{"compound": "Hf2BC3", "space_group": "Imm2", "method": "r²SCAN", "density of states within about 0.4 eV of the Fermi level [states/eV per atom]": 0.283}
{"compound": "tetragonal BiBrCa₄Te₂", "space_group": "I4/mmm, No. 139", "system": "(100) surface, film thickness 6.3 Å", "method": "rev-vdW-DF2", "computed smallest direct gap [eV]": 1.746}
{"compound": "tetragonal In₁₁Ti₅", "space_group": "P4mm, No. 99", "system": "Hg substitutional on In (site 1 of 7), 1 out of 22", "method": "r2SCAN+SOC", "remark": "doubtful: it includes the strain energy of another functional's geometry", "substitution energy [eV]": 0.17}
{"compound": "tetragonal HgMg₂Se₄Zn", "space_group": "I4̄2m, No. 121", "system": "(100) surface, film thickness 14.8 Å", "method": "r²SCAN", "electron affinity [eV]": 4.29}
{"compound": "orthorhombic Al₂CuIr", "space_group": "Cmme, No. 67", "system": "neutral Al-on-Cu antisite, 32 atoms per supercell", "method": "r²SCAN", "mean outward shift of the defect site's first shell of neighbours [Å]": 0.020, "largest shift of a host atom [Å]": 0.129}
{"compound": "tetragonal La₂OY₂", "space_group": "P4/mmm, No. 123", "system": "neutral Y self-interstitial, 30 atoms per supercell", "method": "r2SCAN+rVV10", "density of states within about 0.4 eV of the Fermi level [states/eV per atom]": 0.904}
{"compound": "Ag4Al5", "space_group": "P-1", "system": "(100) surface, 8.1 Å film", "method": "PBEsol", "work function [eV]": 4.17}
{"compound": "monoclinic O₈ScTa₂Y", "space_group": "P2, No. 3", "system": "neutral Ta monovacancy (site 2 of 2), 24 atoms per supercell", "method": "r²SCAN", "net spin moment of the cell [μB]": 5, "largest spin moment on one atom [μB]": 1.223}
{"compound": "ilmenite-type Cl₃MnNa", "method": "SCAN", "remark": "doubtful", "hole mass (harmonic mean over directions) [m_e]": 4.281}
{"compound": "Ag2SiSSe2", "space_group": "Cmc21", "method": "HSE06", "computed band gap [eV]": 1.84}
{"compound": "Rb2PdI6", "space_group": "I4/m", "system": "(101) surface, 6.3 Å film", "method": "LAK", "electron affinity [eV]": 4.96}
{"compound": "rhombohedral CoGeNi₃Si₃", "space_group": "R3, No. 146", "system": "Al substitutional on Ge, 1 out of 4", "method": "r²SCAN", "substitution energy [eV]": -1.76}